## CeZn5 (P6/mmm)
r2SCAN results
reflectance at 450 nm: 53 %
reflectance at 550 nm: 58 %
reflectance at 633 nm: 59 %
reflectance at 650 nm: 60 %